DFT results

formula	space group	functional	remark	result
yttrium indium aluminum nitride YIn₂AlN₄	Pm	rMS-RPBEl	-	direction-averaged hole mass mh (harmonic mean) 1.547 m_e
PbSi₅C₆	Pmm2	r2SCAN	-	direction-averaged hole mass mh (harmonic mean) 0.692 m_e; Hill shear modulus 167.5 GPa; Hill Young's modulus EH 393.0 GPa; Hill-averaged Poisson ratio 0.173; polycrystalline longitudinal elastic wave velocity vl 9.118 km/s
potassium gold oxide KAuO₂	C2/m	PBEsol	-	direction-averaged hole mass mh (harmonic mean) 1.554 m_e; Hill shear modulus 18.61 GPa; Hill Young's modulus EH 49.90 GPa; Hill-averaged Poisson ratio 0.341; polycrystalline longitudinal elastic wave velocity vl 3.380 km/s
rubidium gold telluride RbAu₃Te₂	P3̄m1	r2SCAN	-	direction-averaged hole mass mh (harmonic mean) 0.553 m_e
LuScCF₂	C2/m	rVV10	doubtful	direction-averaged hole mass mh (harmonic mean) 0.848 m_e
Mg₃BN₃	P4/mmm	OFR2	doubtful	direction-averaged hole mass mh (harmonic mean) 0.771 m_e
BaSb₂As₂O₁₁	R3̄m	r²SCAN+D3(BJ)	-	direction-averaged hole mass mh (harmonic mean) 2.161 m_e
rubidium mercury bismuth chloride RbHgBiCl₆	P312	LAK	doubtful	direction-averaged hole mass mh (harmonic mean) 8.217 m_e
magnesium cadmium zinc selenide Mg₂CdZn₃Se₆	P3m1	PBEsol	-	direction-averaged hole mass mh (harmonic mean) 0.412 m_e; Hill shear modulus 18.91 GPa; Hill Young's modulus EH 50.92 GPa; second-order elastic constant C11 81.66 GPa; second-order elastic constant C12 43.26 GPa
strontium calcium zinc nitride SrCaZnN₂	I4mm	PBEsol	doubtful	direction-averaged hole mass mh (harmonic mean) 0.751 m_e
potassium gold iodide K₃AuI₂	I4/mmm	r²SCAN-L	-	direction-averaged hole mass mh (harmonic mean) 6.597 m_e
strontium zinc sulfide Sr₄ZnS₅	I4/mmm	r2SCAN	-	direction-averaged hole mass mh (harmonic mean) 0.871 m_e
beta-CsSiH₃	-	r2SCAN	-	direction-averaged hole mass mh (harmonic mean) 1.093 m_e; Hill shear modulus 5.54 GPa; Hill Young's modulus EH 14.15 GPa; Hill-averaged Poisson ratio 0.278; polycrystalline longitudinal elastic wave velocity vl 2.649 km/s
Rb3AgI4	Cmmm	TASK	doubtful	direction-averaged hole mass mh (harmonic mean) 2.936 m_e
Ca₆SeS₅	C2/m	r²SCAN+D3(BJ)-ATM	-	direction-averaged hole mass mh (harmonic mean) 0.504 m_e
Mg₃PCl₃	Pm	r2SCAN	doubtful	direction-averaged hole mass mh (harmonic mean) 0.674 m_e
InAlGaP3	Cc	SCAN+rVV10	-	direction-averaged hole mass mh (harmonic mean) 0.266 m_e; InAl₂P₃–InGa₂P₃ mixing energy (Cc endmembers as reference) 1.951 meV per atom
cesium rubidium sodium sulfide CsRbNa₂S₂	P4mm	PBEsol+D4	-	direction-averaged hole mass mh (harmonic mean) 1.228 m_e; Hill shear modulus 12.11 GPa; Hill Young's modulus EH 31.20 GPa; second-order elastic constant C11 45.13 GPa; second-order elastic constant C12 8.76 GPa
SnGeBi₂Te₅	R3m	LDA	doubtful: the gap is so narrow that the bands may be inverted	direction-averaged hole mass mh (harmonic mean) 0.362 m_e
calcium yttrium copper selenide CaYCuSe₃	Cmcm	PBEsol	-	direction-averaged hole mass mh (harmonic mean) 0.531 m_e
ThOHCl	R-3m	rVV10	-	direction-averaged hole mass mh (harmonic mean) 0.892 m_e; Hill shear modulus 30.84 GPa; Hill Young's modulus EH 76.92 GPa; second-order elastic constant C11 173.3 GPa; second-order elastic constant C12 47.23 GPa
rubidium gallium fluoride RbGaF₄	P4/mmm	PBEsol	doubtful	direction-averaged hole mass mh (harmonic mean) 3.801 m_e
ordered ZnSe₀.₇₅Te₀.₂₅	I4̄2m	vdW-DF3-opt1	-	direction-averaged hole mass mh (harmonic mean) 0.194 m_e
sodium tantalum fluoride NaTaF₆	P4₂/mcm	vdW-DF	-	direction-averaged hole mass mh (harmonic mean) 4.553 m_e
magnesium yttrium tin nitride MgY₂SnN₄	I4̄2m	N12	-	direction-averaged hole mass mh (harmonic mean) 1.909 m_e
ZrGe₂O₆	P3̄1m	LDA	doubtful	direction-averaged hole mass mh (harmonic mean) 1.858 m_e
francium yttrium selenide FrYSe₂	R3̄m	MS0	-	direction-averaged hole mass mh (harmonic mean) 0.546 m_e
ordered K₀.₇₅Na₀.₂₅Cl	Cmmm	PBEsol	-	direction-averaged hole mass mh (harmonic mean) 1.499 m_e; Hill shear modulus 10.67 GPa; Hill Young's modulus EH 27.14 GPa; Hill-averaged Poisson ratio 0.271; polycrystalline longitudinal elastic wave velocity vl 4.057 km/s
KTlGe₂Br₆	R3	AM05	-	direction-averaged hole mass mh (harmonic mean) 0.614 m_e
HfSn₃S₄Se₄	P3m1	rVV10	doubtful: the gap is so narrow that the bands may be inverted	direction-averaged hole mass mh (harmonic mean) 0.704 m_e
ordered InP₀.₈As₀.₂	Imm2	r2SCAN	-	direction-averaged hole mass mh (harmonic mean) 0.151 m_e; Hill shear modulus 33.48 GPa; Hill Young's modulus EH 85.93 GPa; Hill-averaged Poisson ratio 0.283; HV (empirical estimate) 5.056 GPa
indium hafnium bromide In₂HfBr₆	C2/m	GAM	doubtful	direction-averaged hole mass mh (harmonic mean) 1.737 m_e